DFT results

crystal & space group & system & theory & remark & result \\
\hline
orthorhombic InGa₃NP₂As & Pmm2 & - & GW (G0W0 from r2SCAN) & - & calculated smallest direct gap 0.671 eV \\
tetragonal Cd₄HgSeTe₄ & I4̄m2 & - & HSE06 & - & calculated band gap 1.03 eV \\
TaTi2W3C3 & P3m1 & - & WC & - & density of states within about 0.2 eV of the Fermi level 0.445 states/eV per atom \\
monoclinic YCuSnS₃ & P2₁/m & - & SevenNet-l3i5 (machine-learned potential) & - & bulk modulus 39 GPa \\
Ca2ScTaO6 & P4/mmm & - & HSE06 & - & calculated band gap 4.54 eV \\
cubic BeS₂ & Pa3̄ & - & PET-OMat-S (machine-learned potential) & - & volume 14.2 Å³ per atom \\
orthorhombic SnSi₃ & Imm2 & +1.6% [001] uniaxial strain, lateral dimensions fixed & HSE06 & - & calculated smallest direct gap 0.666 eV; energy relative to the unstrained cell 2.847 meV/atom; uniaxial stress, positive in tension 2.427 GPa \\
hexagonal KTlS₂ & P6̄m2 & - & HSE06 & - & calculated smallest direct gap 2.635 eV \\
Cu2AlGaSe2Te2 & C2 & - & LDA & doubtful: it includes the strain energy of another functional's geometry & energy of mixing from CuAlSeTe and CuGaSeTe in the I212121 structure 0.796 meV/atom \\
tetragonal Hf₂TiNi & P4mm & - & PBEsol & - & volume 17.1 Å³ per atom \\
tetragonal TaNbMn₂ & P4/mmm & - & PBEsol+DMFT & - & largest lasting moment of a d shell in the paramagnet 0.067 μB; largest instantaneous moment of a d shell 1.792 μB; mass enhancement of the quasiparticles 1.211 \\
monoclinic Cs₂CaCd₂S₄ & C2/m & uniaxial strain ε = +2.4% along [100] & r2SCAN & - & lowest optical phonon at the zone centre (negative if imaginary) 40.29 cm⁻¹; mean electronic relative permittivity 4.214; long-wavelength refractive index (mean over directions) 2.053 \\
tetragonal BaMgRh₂N₂ & P4/mmm & - & AM05 & - & density of states within about 0.2 eV of the Fermi level 0.395 states/eV per atom \\
tetragonal ZrTiMo₂Si₂ & P4mm & - & HSE06 & - & density of states within about 0.2 eV of the Fermi level 0.500 states/eV per atom \\
tetragonal Mn₂C & I4/mcm & - & HSE06 & doubtful: it relaxed to a cell whose proportions differ from the given one's by over 8% & volume 11.0 Å³ per atom \\
trigonal Cd₂Be₄S₃Se₃ & P3m1 & - & PBEsol & - & volume 18.8 Å³ per atom \\